crystal	space group	case	theory	remark	energy of formation [eV]
Cr3N	#149	neutral Cr_N, N-rich environment, 24 atoms per supercell	MS1	doubtful: it includes the strain energy of another functional's geometry	4.3